Computed values

Crystal; Symmetry; Method; Magnetic moment per atom [Bohr magnetons per atom]
monoclinic BiO₅P; C2/c, #15; r2SCAN meta-GGA; 0.00